Calculated properties

Q: What does r2SCAN+rVV10 give for P41212 TeO2(100) on I4/mmm BaO2(110)?
A: The work of separation W_sep is 0.549 J/m^2, the shortest interfacial contact distance is 2.19 Å and the interface dipole potential is 0.805 eV.

Task: estimate the r2SCAN+rVV10 result for a tetragonal tin dioxide (100)/tetragonal lithium hydroxide (001) stack.
Answer: work of separation W_sep 0.250 J/m^2, shortest interfacial contact distance 1.89 Å and interface dipole potential 1.01 eV